First-principles data

| crystal | symmetry | system | functional | out-of-plane strain normal to (001) [%] |
|---|---|---|---|---|
| Cu2SrSiS4 | I-42m, No. 121 | biaxially strained by +2.4% in the (001) plane | r²SCAN | -3.978 |
| Al2InNAs2 | I-4m2, No. 119 | biaxially strained by +1% in the (001) plane | r²SCAN | -1.297 |
| Zn3BeTe4 | I-42m, No. 121 | biaxially strained by -2% in the (001) plane | r²SCAN | 1.993 |
| scheelite-type BaWO4 | I41/a | +3% biaxial strain in the (001) plane | r²SCAN | -2.908 |